Simulation summary

Y3Sr2O3N2 (I4/mmm, #139)
functional: r2SCAN+rVV10
bulk modulus B0: 132 GPa

Cs2Rb2PdTe2Cl2 (Cmmm), wavelength: 450, thickness: 1000, diameter: 30, bias: 2, gap: HSE06, bands: semilocal
functional: HSE06, with r2SCAN's spin-orbit correction
theoretical band gap energy Eg of the photodiode material: 1.08 eV